CF4 on chlorinated monoclinic HfO2(-111) with 2.3 singly coordinated (terminal) and 6.9 bridging Cl per nm², coverage 0.76 per nm², intact
functional: r2SCAN+rVV10
shortest nonbonded distance from adsorbate F to surface Cl: 3.21 Å
largest change in C-F bond length on adsorption: 0.006 Å